First-principles data

Compound	Case	Functional	Remark	ΔE_B(Cu 2p) relative to the perfect crystal (initial state, mean of 4 atoms 2.7 Å from the defect centre) [eV]	ΔE_B(Cu 2p) relative to the perfect crystal (initial state, mean of 3 atoms 3.2 Å from the defect centre) [eV]	ΔE_B(Cu 2p) relative to the perfect crystal (initial state, mean of 4 atoms 3.7 Å from the defect centre) [eV]
cuprite (Cu2O)	Zn_Cu-Va_Cu complex, charge state 0	DFT (r2SCAN)	such values missed their lab check, which had only other elements	0.15	-0.05	-0.08